Calculated properties

zincblende SiGe, Fe(i) defect, an ordered alloy, charge 0, spin 1, about Td symmetry, nucleus: Si with 4 Ge at 2.40 Å, 8.2 Å from the atom with the most spin, mean of 24 alike | r2SCAN on HSE06 geometries (remark: the isotropic part lacks core polarization) | isotropic ²⁹Si hyperfine coupling a: 1.06 MHz | axial ²⁹Si hyperfine coupling b (A∥ = a + 2b): -0.08 MHz
β-Si3N4 in P63/m, B on Si's site next to C on N's site, charge +1, spin 1/2, on the N site with 3 Si at a mean 1.73 Å, about C1 symmetry, nucleus: Si with 3 N at 1.72 to 1.73 Å and 1 C at 1.88 Å, 1.88 Å from the atom with the most spin | HSE06 (remark: the isotropic part lacks core polarization) | isotropic ²⁹Si hyperfine coupling a: 36.2 MHz | axial ²⁹Si hyperfine coupling b (A∥ = a + 2b): -2.33 MHz